## GaAlNP (P3m1)
DFT-r2SCAN results
remark: doubtful
single-crystal elastic constant C44: 57.05 GPa
Poisson's ratio (Hill): 0.333
H_V (empirical estimate): 6.766 GPa
longitudinal wave velocity of the polycrystalline aggregate: 6.821 km/s
polycrystalline transverse sound velocity: 3.413 km/s
Debye temperature from elastic wave velocities: 459.2 K

## YBr (P-3m1), on the lattice of YI
r²SCAN+D3(BJ) results
single-crystal elastic constant C44: 1.74 GPa

## GaAlAsSb (#160)
PET-MAD-S 1.6 (machine-learned potential) results
single-crystal elastic constant C44: 30.27 GPa

## InGa5As3Sb3 (P3m1)
PET-OMat-S+D3(BJ) (machine-learned potential) results
single-crystal elastic constant C44: 24.88 GPa